| Compound | System | Theory | Remark | Common logarithm of the defect's diffusion coefficient in cm² s⁻¹, charge state +2, 100 °C | Common logarithm of the defect's diffusion coefficient in cm² s⁻¹, charge state +2, 200 °C | Common logarithm of the defect's diffusion coefficient in cm² s⁻¹, charge state +2, 300 °C | Common logarithm of the defect's diffusion coefficient in cm² s⁻¹, charge state +2, 400 °C |
|---|---|---|---|---|---|---|---|
| V_O in low-density a-InGaZnO₄ (4.75 g/cm³) | S8 (168-atom structural model) | DD-PBE0 + transition-state theory with r2SCAN prefactors | a learned potential made the glass; not checked against measurements; corrected for the glass's own relaxation; a lower path may be missing | -23.7 | -19.1 | -16.2 | -14.1 |